Simulation summary

Calculations on the cubic TaN (100)/Ga2Se3 (010) interface with r2SCAN+rVV10 (remark: this method failed a lab check: work of separation) yield a work of separation of 1.27 J/m².

Calculations on the HfN (100)/Cs2ZrCl6 (100) interface with r2SCAN+rVV10 (remark: this method failed a lab check: work of separation) yield a work of separation of 0.306 J/m².

Calculations on the CuBS2 (110)/Na2HgO2 (110) interface with r2SCAN+rVV10 yield a work of separation of 0.669 J/m², a shortest distance across of 1.40 Å and an interface dipole of 1.72 eV.

Calculations on the LiGa (111)/Cu (111) interface with r2SCAN+rVV10 yield a work of separation of 1.80 J/m², a shortest distance across of 2.44 Å and a contact potential of -1.76 eV.

With r2SCAN+rVV10, we obtain for the InVO4 (010)/trigonal La2O3 (0001) interface a work of separation of 1.88 J/m², a shortest distance across of 2.05 Å and an interface dipole of 2.61 eV.

Calculations on the VNi3 (001)/BaWO4 (001) interface with r2SCAN+rVV10 (remark: this method failed a lab check: work of separation) yield a work of separation of 1.63 J/m².

Calculations on the ZnV2O6 (10-1)/hexagonal MoTe2 (0001) interface, fit 2 with r2SCAN+rVV10 yield a work of separation of 0.377 J/m², a shortest distance across of 3.17 Å and an interface dipole of 0.558 eV.

Calculations on the cubic CdS (110)/Cu2O (110) interface, fit 2 with r2SCAN+rVV10 yield a work of separation of 1.03 J/m² and a shortest distance across of 2.11 Å.

With r2SCAN+rVV10, we obtain for the Pt (100)/Ir3Si (101) interface a work of separation of 4.55 J/m², a shortest distance across of 2.35 Å and a contact potential of 0.687 eV.

Calculations on the Pd4Se (100)/OsAl2 (110) interface with r2SCAN+rVV10 (remark: this method failed a lab check: work of separation) yield a work of separation of 3.77 J/m².

Calculations on the hexagonal BN (0001)/SrGeTeO6 (0001) interface with r2SCAN+rVV10 yield a work of separation of 0.359 J/m², a shortest distance across of 2.97 Å and an interface dipole of 0.243 eV.

Calculations on the ZrSi2 (010)/Co2B (211) interface with r2SCAN+rVV10 yield a work of separation of 4.40 J/m², a shortest distance across of 2.07 Å and a contact potential of 0.427 eV.

With r2SCAN+rVV10, we obtain for the Cu (100)/NbC (100) interface a work of separation of 2.31 J/m², a shortest distance across of 2.00 Å and a contact potential of 1.05 eV.

Calculations on the TlF (100)/Si (110) interface with r2SCAN+rVV10 yield a work of separation of 0.282 J/m², a shortest distance across of 3.00 Å and an interface dipole of -0.999 eV.

Calculations on the TiAlN2 (110) [rock salt (100)]/As2Se3 (010) interface with r2SCAN+rVV10 (remark: this method failed a lab check: work of separation) yield a work of separation of 0.982 J/m².

Calculations on the Ge (111)/cubic ZrO2 (111) interface with r2SCAN+rVV10 yield a work of separation of 0.768 J/m², a shortest distance across of 1.92 Å and an interface dipole of 1.04 eV.